First-principles data

MgCu4Bi in F-43m
functional: r²SCAN
density of states within about 0.4 eV of the Fermi energy: 0.294 states/eV per atom

rhombohedral Bi2AsTe in R-3m, neutral antisite As on the Bi sublattice, 32-atom supercell
functional: r²SCAN
remark: doubtful: the cell, or its vacuum, may be too small for this result
density of states within about 0.4 eV of the Fermi energy: 0.373 states/eV per atom

tetragonal CaRuRhC2 in I-4m2, Pd at the Ru position, 1 in every 5 substituted
functional: r²SCAN
density of states within about 0.4 eV of the Fermi energy: 0.290 states/eV per atom

hexagonal Ti3ZnN in P6_3/mmc
functional: r2SCAN+D3(BJ)-ATM
density of states within about 0.4 eV of the Fermi energy: 0.435 states/eV per atom

tetragonal AgCuIn4 in P4/mmm
functional: optB88-vdW
density of states within about 0.4 eV of the Fermi energy: 0.360 states/eV per atom

Mo2GaC MAX phase in P6_3/mmc, Se at the C position, 1 in every 8 substituted
functional: r2SCAN+D3(BJ)-ATM
density of states within about 0.4 eV of the Fermi energy: 0.508 states/eV per atom

D019 MoCo3
functional: r²SCAN
density of states within about 0.4 eV of the Fermi energy: 0.710 states/eV per atom
spin polarization P close to the Fermi level: 7.43 %
maximum site-projected spin moment: 0.663 μ_B

trigonal ordered PtSe1.6Te0.4 in P3m1, neutral Pt vacancy (site 1 of 5), 45-atom supercell
functional: r²SCAN
density of states within about 0.4 eV of the Fermi energy: 0.298 states/eV per atom

TiNb2N3 in P-6m2
functional: HSE
density of states within about 0.4 eV of the Fermi energy: 0.306 states/eV per atom

tetragonal MnFeCo2Ni4 in P-4m2, Pd at the Ni position (next to 4 Co, 2 Fe, 2 Mn and 4 Ni), 1 in every 16 substituted
functional: GGA-PBEsol
density of states within about 0.4 eV of the Fermi energy: 1.088 states/eV per atom
spin polarization P close to the Fermi level: -7.32 %
total magnetic moment per cell: 43.26 μ_B
maximum site-projected spin moment: 2.932 μ_B

tetragonal ScNi2Ag in P4/mmm
functional: sX-LDA
density of states within about 0.4 eV of the Fermi energy: 0.349 states/eV per atom

Sc6Ga2N in Fm-3m, Cd substituting for Ga, 1 in 8
functional: DFT-LDA
density of states within about 0.4 eV of the Fermi energy: 0.835 states/eV per atom

tetragonal BaCuGe3 in I4mm, Sr at the Ba position, 1 in every 5 substituted
functional: HSE
density of states within about 0.4 eV of the Fermi energy: 0.222 states/eV per atom

SrNi4O8 in R-3m
functional: GGA-PBEsol
density of states within about 0.4 eV of the Fermi energy: 0.647 states/eV per atom
spin polarization P close to the Fermi level: 45.47 %
maximum site-projected spin moment: 0.990 μ_B

hexagonal Ti2Pd2InGa in P-6m2, Mg at the Ti position, 1 in every 12 substituted
functional: r²SCAN
density of states within about 0.4 eV of the Fermi energy: 0.622 states/eV per atom

tetragonal CaHf3Pd12 in P4/mmm, W at the Hf position (site 1 of 2), 1 in every 6 substituted
functional: optPBE-vdW
density of states within about 0.4 eV of the Fermi energy: 0.333 states/eV per atom